DFT results

According to optB88-vdW on rev-vdW-DF2 geometries, an ordered monolayer of the aminosilane C22H49NSi (O-H* + R-SiMe2(NMe2) → O-SiMe2R* + HNMe2, R = octadecyl) on hydroxylated monoclinic ZrO2(-111) at a bridging-OH density of 4.5 nm⁻² (molecules packed at 2.25 per nm², 1 to a cell) (remark: not checked against measurements; includes a rearrangement of the surface) has a reaction energy per molecule (from the uncoated surface and the gas, negative if favourable) of -3.04 eV.
At the BEEF-vdW on rev-vdW-DF2 geometries level, an ordered monolayer of the carboxylic acid C13H26O2 (R-COOH → RCOO* + H*, R = dodecyl, H* on a surface anion) on adsorbate-free rutile-type SnO2(110) (molecules packed at 2.33 per nm², 1 to a cell) (remark: not checked against measurements; sensitive to the slab's thickness) shows a reaction energy per molecule (from the uncoated surface and the gas, negative if favourable) of -2.98 eV.